1. TaMoCN (space group P3m1, No. 156): DFT (PBEsol) a 2.905 angstrom, unit-cell edge length c 5.745 angstrom, density 11.98 g/cm3, average nearest-neighbor distance 2.184 angstrom